Relaxed structures from a DFT study of Hf on Au's site at the 1/2⟨110⟩ edge dislocation in Au (Fm-3m)

They can include metastable forms and reference structures, such as a clean host or a free molecule. Learned potentials proposed many of the starting structures, and made any amorphous part.

The defect in the dipole's cell (Au743Hf), relaxed in PBEsol with the first 506 atoms held:
744
Lattice="45.2454 0 0 0.075 28.1256 2.5003 0 0 10.0012" pbc="T T T"
Au 8.725 1.284 0.74
Au 23.876 1.319 0.722
Au 11.742 1.388 0.701
Au 14.77 1.437 0.68
Au 17.816 1.442 0.676
Au 20.855 1.407 0.688
Au 36.059 7.801 0.727
Au 38.954 7.782 0.73
Au 41.85 7.791 0.73
Au 44.748 7.834 0.726
Au 2.397 7.917 0.72
Au 30.279 7.947 0.721
Au 33.164 7.853 0.723
Au 5.265 8.04 0.729
Au 27.429 8.082 0.746
Au 2.692 1.002 0.824
Au 5.706 1.143 0.784
Au 26.898 1.184 0.766
Au 8.085 8.195 0.786
Au 24.631 8.24 0.828
Au 41.935 0.827 0.868
Au 44.934 0.892 0.854
Au 10.857 8.327 0.906
Au 21.872 8.342 0.965
Au 19.122 8.338 1.106
Au 13.607 8.359 1.054
Au 16.362 8.323 1.15
Au 13.216 3.692 1.431
Au 16.287 3.703 1.404
Au 19.368 3.695 1.414
Au 7.133 3.493 1.539
Au 25.469 3.533 1.517
Au 10.166 3.622 1.484
Au 22.427 3.647 1.46
Au 37.453 3.122 1.637
Au 40.42 3.116 1.639
Au 1.121 3.234 1.616
Au 34.482 3.171 1.627
Au 43.388 3.154 1.634
Au 31.498 3.261 1.604
Au 4.117 3.352 1.584
Au 28.494 3.389 1.567
Au 40.397 10.148 1.553
Au 0.866 10.234 1.57
Au 43.256 10.17 1.56
Au 3.706 10.35 1.588
Au 6.524 10.511 1.628
Au 26.188 10.561 1.65
Au 0.771 17.392 1.59
Au 9.333 10.673 1.691
Au 23.378 10.706 1.72
Au 3.58 17.543 1.659
Au 6.395 17.71 1.705
Au 9.23 17.838 1.727
Au 12.082 17.915 1.736
Au 14.941 17.947 1.742
Au 17.8 17.95 1.741
Au 20.657 17.926 1.733
Au 12.148 10.764 1.77
Au 14.959 10.774 1.836
Au 17.758 10.766 1.849
Au 20.563 10.766 1.799
Au 14.734 5.961 2.128
Au 17.836 5.956 2.11
Au 11.62 5.932 2.216
Au 20.948 5.943 2.174
Au 27.104 5.74 2.337
Au 8.536 5.837 2.303
Au 24.056 5.868 2.272
Au 38.944 5.437 2.425
Au 33.065 5.519 2.405
Au 36.009 5.46 2.419
Au 41.877 5.451 2.424
Au 44.818 5.5 2.414
Au 2.53 5.586 2.391
Au 30.101 5.614 2.378
Au 5.511 5.705 2.356
Au 44.653 12.575 2.41
Au 2.242 12.672 2.435
Au 22.379 27.209 2.439
Au 13.37 27.258 2.431
Au 16.373 27.289 2.425
Au 19.377 27.273 2.427
Au 5.064 12.825 2.466
Au 7.881 12.995 2.504
Au 10.707 13.117 2.546
Au 2.024 19.863 2.49
Au 4.35 26.916 2.527
Au 7.366 27.061 2.485
Au 10.372 27.181 2.451
Au 22.01 13.134 2.558
Au 13.537 13.169 2.586
Au 16.361 13.175 2.608
Au 19.182 13.169 2.596
Au 4.832 20.02 2.564
Au 7.691 20.152 2.58
Au 10.581 20.245 2.574
Au 13.479 20.298 2.568
Au 16.376 20.317 2.565
Au 19.271 20.307 2.564
Au 43.558 26.692 2.604
Au 1.331 26.782 2.569
Au 10.233 1.343 3.22
Au 25.387 1.255 3.243
Au 13.253 1.419 3.188
Au 16.292 1.444 3.176
Au 19.338 1.43 3.18
Au 22.366 1.37 3.203
Au 34.611 7.822 3.225
Au 37.507 7.788 3.229
Au 40.402 7.783 3.231
Au 43.299 7.808 3.229
Au 0.952 7.87 3.223
Au 31.719 7.895 3.221
Au 3.836 7.973 3.221
Au 28.848 8.009 3.228
Au 6.682 8.115 3.25
Au 1.189 0.941 3.341
Au 4.198 1.07 3.305
Au 7.216 1.216 3.263
Au 26.023 8.162 3.279
Au 9.475 8.27 3.34
Au 0.808 15.003 3.265
Au 3.63 15.142 3.306
Au 6.448 15.313 3.343
Au 43.435 0.854 3.363
Au 23.248 8.304 3.393
Au 9.273 15.454 3.371
Au 12.109 15.536 3.394
Au 20.619 15.545 3.396
Au 14.947 15.566 3.411
Au 17.783 15.567 3.412
Au 6.047 22.423 3.434
Au 9.021 22.534 3.402
Au 11.973 22.612 3.381
Au 20.78 22.63 3.375
Au 14.911 22.654 3.371
Au 17.844 22.66 3.369
Au 12.233 8.358 3.48
Au 20.498 8.352 3.541
Au 3.036 22.29 3.481
Au 14.983 8.34 3.616
Au 17.743 8.322 3.647
Au 45.214 22.181 3.556
Au 14.748 3.701 3.913
Au 17.829 3.701 3.905
Au 20.9 3.68 3.934
Au 26.984 3.461 4.044
Au 8.648 3.562 4.013
Au 23.95 3.597 3.988
Au 11.689 3.666 3.956
Au 35.969 3.141 4.133
Au 38.937 3.113 4.139
Au 41.903 3.13 4.138
Au 32.992 3.211 4.118
Au 44.876 3.189 4.128
Au 2.616 3.289 4.102
Au 29.999 3.321 4.088
Au 5.622 3.421 4.063
Au 41.827 10.155 4.056
Au 44.685 10.196 4.064
Au 2.288 10.285 4.078
Au 5.117 10.426 4.105
Au 2.176 17.46 4.127
Au 7.929 10.596 4.157
Au 24.784 10.642 4.183
Au 10.74 10.73 4.23
Au 4.986 17.629 4.186
Au 7.81 17.78 4.218
Au 10.655 17.883 4.233
Au 13.511 17.936 4.24
Au 19.228 17.942 4.238
Au 22.084 17.901 4.227
Au 16.371 17.952 4.243
Au 4.433 24.638 4.248
Au 7.445 24.777 4.207
Au 10.434 24.886 4.177
Au 22.317 24.912 4.167
Au 13.409 24.956 4.161
Au 16.376 24.985 4.156
Au 19.343 24.97 4.157
Au 21.971 10.748 4.261
Au 13.555 10.776 4.307
Au 19.159 10.769 4.331
Au 1.404 24.503 4.301
Au 16.359 10.767 4.351
Au 16.286 5.958 4.608
Au 19.389 5.955 4.633
Au 22.508 5.913 4.725
Au 13.179 5.955 4.667
Au 7.017 5.772 4.833
Au 25.588 5.808 4.809
Au 10.07 5.893 4.764
Au 37.477 5.444 4.924
Au 40.41 5.44 4.926
Au 1.049 5.539 4.904
Au 34.539 5.485 4.914
Au 43.346 5.471 4.921
Au 4.016 5.642 4.875
Au 31.586 5.562 4.893
Au 28.608 5.674 4.86
Au 43.234 12.549 4.899
Au 0.826 12.616 4.923
Au 0.639 19.795 4.93
Au 11.871 27.226 4.939
Au 20.878 27.247 4.931
Au 14.871 27.28 4.927
Au 17.875 27.287 4.926
Au 3.654 12.743 4.95
Au 6.472 12.912 4.985
Au 9.293 13.065 5.025
Au 23.424 13.094 5.036
Au 3.421 19.942 5.036
Au 2.84 26.845 5.049
Au 5.859 26.99 5.006
Au 8.871 27.126 4.967
Au 23.88 27.16 4.952
Au 12.122 13.151 5.067
Au 14.95 13.175 5.101
Au 17.771 13.173 5.106
Au 20.595 13.158 5.079
Au 6.256 20.09 5.077
Au 9.134 20.204 5.078
Au 12.03 20.277 5.071
Au 14.928 20.312 5.066
Au 17.823 20.316 5.064
Au 20.719 20.291 5.065
Au 45.068 26.729 5.089
Au 8.725 1.284 5.741
Au 23.876 1.319 5.722
Au 11.742 1.388 5.702
Au 14.77 1.437 5.68
Au 17.816 1.442 5.676
Au 20.855 1.407 5.689
Au 36.059 7.801 5.728
Au 38.954 7.782 5.73
Au 41.85 7.791 5.731
Au 44.748 7.834 5.727
Au 2.397 7.917 5.721
Au 30.279 7.947 5.722
Au 33.164 7.853 5.723
Au 5.265 8.04 5.729
Au 27.429 8.082 5.746
Au 44.638 14.96 5.743
Au 2.692 1.002 5.825
Au 5.706 1.143 5.785
Au 26.898 1.184 5.767
Au 8.085 8.195 5.787
Au 24.631 8.24 5.829
Au 2.22 15.065 5.786
Au 5.039 15.228 5.826
Au 41.935 0.827 5.868
Au 44.934 0.892 5.855
Au 10.857 8.327 5.907
Au 7.859 15.39 5.858
Au 10.69 15.503 5.884
Au 22.037 15.52 5.884
Au 13.528 15.556 5.904
Au 16.365 15.569 5.914
Au 19.2 15.56 5.907
Au 7.538 22.482 5.917
Au 10.499 22.578 5.89
Au 13.443 22.638 5.875
Au 19.311 22.649 5.871
Au 22.252 22.601 5.881
Au 16.378 22.661 5.87
Au 21.872 8.342 5.966
Au 1.511 22.229 6.014
Au 4.548 22.358 5.955
Au 19.122 8.338 6.106
Au 13.607 8.359 6.054
Au 16.362 8.323 6.15
Au 13.216 3.692 6.431
Au 16.287 3.703 6.404
Au 19.368 3.695 6.415
Au 7.133 3.493 6.54
Au 25.469 3.533 6.517
Au 10.166 3.622 6.485
Au 22.427 3.648 6.46
Au 37.453 3.122 6.637
Au 40.42 3.116 6.64
Au 1.121 3.234 6.617
Au 34.482 3.171 6.628
Au 43.388 3.154 6.635
Au 31.498 3.261 6.605
Au 4.117 3.352 6.585
Au 28.494 3.389 6.568
Au 40.397 10.148 6.554
Au 0.866 10.234 6.57
Au 43.256 10.17 6.56
Au 3.706 10.35 6.589
Au 6.524 10.511 6.628
Au 26.188 10.561 6.65
Au 0.771 17.392 6.591
Au 9.333 10.673 6.692
Au 23.378 10.706 6.721
Au 3.58 17.543 6.66
Au 6.395 17.71 6.705
Au 9.23 17.838 6.727
Au 12.082 17.915 6.737
Au 14.941 17.947 6.742
Au 17.8 17.95 6.742
Au 20.657 17.926 6.733
Au 5.942 24.71 6.727
Au 8.942 24.836 6.69
Au 11.923 24.926 6.667
Au 20.829 24.947 6.661
Au 14.893 24.976 6.658
Au 17.859 24.983 6.656
Au 12.148 10.764 6.77
Au 14.959 10.774 6.837
Au 17.758 10.766 6.85
Au 20.563 10.766 6.8
Au 45.129 24.45 6.829
Au 2.92 24.567 6.774
Au 14.734 5.961 7.129
Au 17.836 5.956 7.11
Au 11.62 5.933 7.217
Au 20.948 5.943 7.175
Au 27.104 5.74 7.338
Au 8.536 5.837 7.304
Au 24.056 5.868 7.272
Au 38.944 5.437 7.426
Au 33.065 5.519 7.405
Au 36.009 5.46 7.42
Au 41.877 5.451 7.425
Au 44.818 5.5 7.414
Au 2.53 5.586 7.392
Au 30.101 5.614 7.378
Au 5.511 5.705 7.356
Au 44.653 12.575 7.411
Au 2.242 12.672 7.436
Au 22.379 27.209 7.44
Au 13.37 27.258 7.432
Au 16.373 27.289 7.426
Au 19.377 27.273 7.427
Au 5.064 12.825 7.467
Au 7.881 12.995 7.505
Au 10.707 13.117 7.547
Au 2.024 19.863 7.491
Au 4.35 26.916 7.527
Au 7.366 27.061 7.486
Au 10.372 27.181 7.452
Au 22.01 13.134 7.559
Au 13.537 13.169 7.587
Au 16.361 13.175 7.608
Au 19.182 13.169 7.597
Au 4.832 20.02 7.564
Au 7.691 20.152 7.581
Au 10.581 20.245 7.575
Au 13.479 20.298 7.568
Au 16.376 20.317 7.565
Au 19.271 20.307 7.565
Au 43.558 26.692 7.604
Au 1.331 26.782 7.57
Au 10.233 1.343 8.22
Au 25.387 1.255 8.244
Au 13.253 1.419 8.188
Au 16.292 1.444 8.177
Au 19.338 1.43 8.18
Au 22.366 1.37 8.203
Au 34.611 7.822 8.226
Au 37.507 7.788 8.23
Au 40.402 7.783 8.231
Au 43.299 7.808 8.229
Au 0.952 7.87 8.224
Au 31.719 7.895 8.221
Au 3.836 7.973 8.222
Au 28.848 8.009 8.229
Au 1.189 0.941 8.341
Au 4.198 1.07 8.306
Au 7.216 1.216 8.263
Au 6.682 8.115 8.25
Au 26.023 8.162 8.279
Au 9.475 8.27 8.34
Au 0.808 15.003 8.265
Au 3.63 15.142 8.307
Au 6.448 15.313 8.344
Au 43.435 0.854 8.364
Au 23.248 8.304 8.393
Au 9.273 15.454 8.372
Au 12.109 15.536 8.395
Au 20.619 15.545 8.397
Au 14.947 15.566 8.411
Au 17.783 15.567 8.413
Au 6.047 22.423 8.435
Au 9.021 22.534 8.402
Au 11.973 22.612 8.381
Au 20.78 22.63 8.375
Au 14.911 22.654 8.372
Au 17.844 22.66 8.37
Au 12.233 8.358 8.481
Au 20.498 8.352 8.541
Au 3.036 22.29 8.481
Au 14.983 8.34 8.616
Au 17.743 8.322 8.647
Au 45.214 22.181 8.557
Au 14.749 3.701 8.913
Au 17.829 3.701 8.905
Au 20.9 3.68 8.934
Au 26.984 3.461 9.044
Au 8.648 3.562 9.013
Au 23.95 3.597 8.989
Au 11.689 3.666 8.957
Au 35.969 3.141 9.134
Au 38.937 3.113 9.139
Au 41.903 3.13 9.139
Au 32.992 3.211 9.118
Au 44.876 3.189 9.128
Au 2.616 3.289 9.102
Au 29.999 3.321 9.088
Au 5.622 3.421 9.064
Au 41.827 10.155 9.056
Au 44.685 10.196 9.065
Au 2.288 10.285 9.078
Au 5.117 10.426 9.106
Au 2.176 17.46 9.128
Au 7.928 10.596 9.157
Au 24.784 10.642 9.183
Au 10.74 10.73 9.23
Au 4.986 17.629 9.186
Au 7.81 17.78 9.219
Au 10.655 17.883 9.233
Au 13.511 17.936 9.24
Au 19.228 17.942 9.238
Au 22.084 17.901 9.227
Au 16.371 17.952 9.243
Au 4.433 24.638 9.249
Au 7.445 24.777 9.207
Au 10.434 24.886 9.177
Au 22.317 24.912 9.168
Au 13.409 24.956 9.161
Au 16.376 24.985 9.156
Au 19.343 24.97 9.158
Au 21.971 10.748 9.261
Au 13.555 10.776 9.308
Au 19.159 10.769 9.332
Au 1.404 24.503 9.301
Au 16.359 10.767 9.352
Au 16.286 5.958 9.609
Au 19.389 5.955 9.633
Au 22.508 5.913 9.726
Au 13.179 5.955 9.667
Au 7.017 5.772 9.833
Au 25.588 5.808 9.81
Au 10.07 5.893 9.765
Au 37.477 5.444 9.924
Au 40.41 5.44 9.926
Au 1.049 5.539 9.905
Au 34.539 5.485 9.914
Au 43.346 5.471 9.921
Au 4.016 5.642 9.875
Au 31.586 5.562 9.893
Au 28.608 5.674 9.86
Au 43.234 12.549 9.9
Au 0.826 12.616 9.923
Au 0.639 19.795 9.93
Au 11.871 27.226 9.94
Au 20.878 27.247 9.932
Au 14.871 27.28 9.928
Au 17.875 27.287 9.926
Au 3.654 12.743 9.951
Au 6.472 12.912 9.985
Au 9.293 13.065 10.026
Au 23.424 13.094 10.037
Au 3.421 19.942 10.036
Au 2.84 26.845 10.049
Au 5.859 26.99 10.006
Au 8.871 27.126 9.967
Au 23.88 27.16 9.953
Au 12.122 13.151 10.068
Au 14.95 13.175 10.101
Au 17.771 13.173 10.107
Au 20.595 13.158 10.08
Au 6.256 20.09 10.078
Au 9.134 20.204 10.079
Au 12.03 20.277 10.071
Au 14.928 20.312 10.066
Au 17.823 20.316 10.065
Au 20.719 20.291 10.066
Au 45.068 26.729 10.089
Au 44.638 14.96 10.743
Au 2.22 15.065 10.787
Au 5.039 15.228 10.826
Au 7.859 15.39 10.859
Au 10.69 15.503 10.884
Au 22.037 15.52 10.884
Au 13.528 15.556 10.905
Au 16.365 15.569 10.915
Au 19.2 15.56 10.907
Au 7.538 22.482 10.917
Au 10.499 22.578 10.89
Au 13.443 22.638 10.875
Au 19.311 22.649 10.872
Au 22.252 22.601 10.882
Au 16.378 22.661 10.87
Au 1.511 22.229 11.014
Au 4.548 22.358 10.956
Au 5.941 24.71 11.727
Au 8.942 24.836 11.691
Au 11.923 24.926 11.668
Au 20.829 24.947 11.661
Au 14.893 24.976 11.658
Au 17.859 24.983 11.656
Au 45.129 24.45 11.829
Au 2.92 24.567 11.774
Au 32.927 0.917 0.842
Au 29.915 1.04 0.809
Au 35.929 0.838 0.862
Au 38.929 0.805 0.868
Au 34.681 10.187 1.561
Au 37.538 10.151 1.554
Au 31.834 10.266 1.575
Au 29.003 10.393 1.603
Au 31.986 17.47 1.592
Au 29.163 17.579 1.65
Au 26.345 17.743 1.695
Au 23.509 17.859 1.718
Au 36.276 19.728 2.243
Au 41.79 19.75 2.218
Au 39.051 19.772 2.161
Au 36.141 12.543 2.391
Au 38.979 12.526 2.381
Au 41.815 12.534 2.389
Au 33.306 12.601 2.415
Au 30.478 12.715 2.441
Au 44.522 19.749 2.359
Hf 33.518 19.796 2.388
Au 27.657 12.871 2.475
Au 24.838 13.034 2.514
Au 30.727 19.904 2.489
Au 27.882 20.052 2.547
Au 28.397 26.958 2.511
Au 25.384 27.099 2.469
Au 25.035 20.18 2.568
Au 22.157 20.264 2.566
Au 34.447 26.714 2.592
Au 37.469 26.651 2.615
Au 40.524 26.655 2.621
Au 31.415 26.823 2.558
Au 37.577 14.918 3.191
Au 40.398 14.918 3.194
Au 43.223 14.933 3.222
Au 34.748 14.952 3.224
Au 34.43 0.878 3.348
Au 31.425 0.975 3.326
Au 28.401 1.117 3.293
Au 31.924 15.046 3.263
Au 29.103 15.183 3.304
Au 26.283 15.352 3.341
Au 37.432 0.819 3.366
Au 40.429 0.807 3.367
Au 23.455 15.479 3.37
Au 26.691 22.458 3.415
Au 23.728 22.563 3.392
Au 32.752 22.222 3.549
Au 29.686 22.335 3.463
Au 35.786 22.124 3.582
Au 38.979 22.137 3.698
Au 42.098 22.142 3.663
Au 39.002 17.327 3.948
Au 36.207 17.306 3.993
Au 41.802 17.318 3.979
Au 33.382 17.396 4.041
Au 38.968 10.146 4.053
Au 33.256 10.218 4.067
Au 36.109 10.164 4.058
Au 30.416 10.323 4.086
Au 27.594 10.474 4.123
Au 44.611 17.344 4.052
Au 30.558 17.494 4.13
Au 27.754 17.668 4.177
Au 24.926 17.81 4.209
Au 28.307 24.682 4.234
Au 25.304 24.812 4.193
Au 34.386 24.442 4.348
Au 31.315 24.566 4.297
Au 37.416 24.369 4.366
Au 40.531 24.393 4.392
Au 43.606 24.416 4.357
Au 37.643 19.761 4.681
Au 40.395 19.768 4.674
Au 34.894 19.739 4.817
Au 43.139 19.737 4.784
Au 37.56 12.533 4.885
Au 40.396 12.529 4.884
Au 34.724 12.567 4.903
Au 31.891 12.651 4.926
Au 32.139 19.845 4.917
Au 29.066 12.787 4.958
Au 26.249 12.959 4.994
Au 29.327 19.983 5.009
Au 29.893 26.902 5.042
Au 26.888 27.031 4.992
Au 26.49 20.124 5.068
Au 23.612 20.228 5.068
Au 38.986 26.64 5.112
Au 35.965 26.679 5.107
Au 42.042 26.666 5.115
Au 32.933 26.76 5.073
Au 36.162 14.93 5.711
Au 38.985 14.925 5.689
Au 41.809 14.923 5.705
Au 33.336 14.983 5.748
Au 32.926 0.917 5.843
Au 29.917 1.04 5.81
Au 30.515 15.103 5.787
Au 27.696 15.273 5.823
Au 35.928 0.84 5.864
Au 38.933 0.81 5.871
Au 24.871 15.424 5.855
Au 28.185 22.395 5.938
Au 25.208 22.515 5.905
Au 31.212 22.27 5.989
Au 34.359 22.176 6.122
Au 43.655 22.153 6.113
Au 37.412 22.136 6.169
Au 40.531 22.14 6.186
Au 34.788 17.341 6.519
Au 37.598 17.332 6.466
Au 40.396 17.327 6.454
Au 43.202 17.323 6.513
Au 34.682 10.186 6.561
Au 37.539 10.152 6.554
Au 31.834 10.263 6.574
Au 29.002 10.392 6.603
Au 31.975 17.433 6.583
Au 29.163 17.587 6.655
Au 26.345 17.745 6.694
Au 23.508 17.861 6.72
Au 26.802 24.749 6.715
Au 23.808 24.867 6.679
Au 32.859 24.481 6.802
Au 29.816 24.608 6.763
Au 35.927 24.419 6.875
Au 38.981 24.391 6.887
Au 42.069 24.399 6.878
Au 41.764 19.748 7.215
Au 39.005 19.78 7.159
Au 36.263 19.75 7.265
Au 36.142 12.543 7.393
Au 38.978 12.531 7.381
Au 41.815 12.535 7.389
Au 33.307 12.592 7.418
Au 30.477 12.709 7.442
Au 44.509 19.75 7.358
Au 33.502 19.775 7.378
Au 27.657 12.873 7.475
Au 24.838 13.034 7.514
Au 30.72 19.898 7.473
Au 28.399 26.957 7.517
Au 25.382 27.1 7.472
Au 27.919 20.057 7.551
Au 25.053 20.181 7.567
Au 22.166 20.264 7.567
Au 34.442 26.725 7.579
Au 37.48 26.667 7.619
Au 40.518 26.653 7.615
Au 31.42 26.82 7.552
Au 37.576 14.927 8.196
Au 40.398 14.921 8.192
Au 43.223 14.934 8.223
Au 34.751 14.95 8.226
Au 31.423 0.974 8.328
Au 28.407 1.11 8.289
Au 31.923 15.035 8.266
Au 29.102 15.183 8.306
Au 26.284 15.353 8.339
Au 37.428 0.815 8.369
Au 40.435 0.812 8.371
Au 34.427 0.874 8.354
Au 23.455 15.478 8.371
Au 26.699 22.457 8.423
Au 23.727 22.562 8.39
Au 32.731 22.215 8.509
Au 29.7 22.322 8.463
Au 38.99 22.143 8.693
Au 42.091 22.14 8.654
Au 35.89 22.154 8.671
Au 39.001 17.33 8.949
Au 36.195 17.33 8.988
Au 41.798 17.321 8.977
Au 33.38 17.363 9.044
Au 38.97 10.143 9.051
Au 33.255 10.214 9.071
Au 36.108 10.163 9.058
Au 30.417 10.321 9.088
Au 27.592 10.47 9.122
Au 44.61 17.346 9.051
Au 30.567 17.498 9.122
Au 27.754 17.666 9.175
Au 24.929 17.808 9.209
Au 28.313 24.675 9.236
Au 25.303 24.811 9.195
Au 31.336 24.543 9.283
Au 34.377 24.453 9.315
Au 37.457 24.404 9.393
Au 40.533 24.397 9.392
Au 43.604 24.414 9.355
Au 37.634 19.765 9.707
Au 40.388 19.77 9.664
Au 43.136 19.737 9.782
Au 34.867 19.751 9.836
Au 37.564 12.522 9.882
Au 40.397 12.529 9.883
Au 34.723 12.566 9.902
Au 31.89 12.651 9.928
Au 32.117 19.831 9.94
Au 29.063 12.78 9.956
Au 26.248 12.958 9.994
Au 29.322 19.976 10.034
Au 29.911 26.886 10.034
Au 26.891 27.029 9.991
Au 26.486 20.122 10.058
Au 23.612 20.227 10.068
Au 35.953 26.679 10.105
Au 39.002 26.655 10.124
Au 42.044 26.667 10.113
Au 32.93 26.759 10.074
Au 36.167 14.92 10.704
Au 38.988 14.917 10.688
Au 41.809 14.923 10.705
Au 33.335 14.99 10.748
Au 30.511 15.105 10.785
Au 27.694 15.268 10.823
Au 24.871 15.423 10.856
Au 28.197 22.392 10.941
Au 25.205 22.513 10.902
Au 31.228 22.269 11.004
Au 34.242 22.173 11.057
Au 43.653 22.151 11.109
Au 37.463 22.143 11.191
Au 40.548 22.139 11.192
Au 37.605 17.316 11.456
Au 40.402 17.325 11.458
Au 43.204 17.323 11.511
Au 34.789 17.356 11.52
Au 26.805 24.747 11.71
Au 23.808 24.867 11.679
Au 35.898 24.398 11.845
Au 32.855 24.499 11.822
Au 29.823 24.61 11.757
Au 38.998 24.397 11.902
Au 42.076 24.401 11.88
